First-principles data

Ru(0001)-p(2×2)-O (θ = 1/4, hcp sites), surface Ru atom (bonded to 9 Ru, and to O of the adsorbate; 1.2 Å below the adsorbate-free surface's top heavy atom) beside intact adsorbed SOCl2, surface coverage 0.99 nm⁻² / r2SCAN+rVV10 (remark: at best metastable, as a reacted form is lower) / smallest bond length d(Ru–Ru) 2.57 Å / length of the longest ruthenium–ruthenium bond 2.72 Å / ruthenium–oxygen bond distance to the adsorbate 2.22 Å